Q: What does DFT-PBEsol give for Y3RhO7 (C2221)?
A: The mass density is 5.744 g/cm³, the mean nearest-neighbour distance is 2.070 Å, the cell length a is 7.361 Å, the lattice constant b is 10.36 Å, the lattice parameter c is 7.303 Å and the mean nearest-neighbour (NN) distance of rhodium for a coordination number of 6 is 1.954 Å.

Task: estimate the DFT-PBEsol result for O substituting for N (1-fold site) in LiN3 (R-3m) (1 in 24) (remark: doubtful: the cell's symmetry or starting geometry may have kept it from a lower structure).
Answer: highest spin moment of any atom 0.307 Bohr magnetons

Q: What does SG4 give for Zr<sub>4</sub>Ag<sub>3</sub>AuZn<sub>8</sub> (Imm2, no. 44) (remark: doubtful: it includes the strain energy of another functional's geometry)?
A: The E<sub>f</sub> is -0.25 eV atom⁻¹.

Q: What does r2SCAN+D3(BJ) give for a sheet of KOsOBr4 (C2/m) (2 layers) (remark: doubtful)?
A: The N(E) within ~0.2 eV of E<sub>F</sub> is 0.788 states/eV per atom, the electron spin polarization in an energy window around E<sub>F</sub> is -6.72 % and the highest spin moment of any atom is 0.067 Bohr magnetons.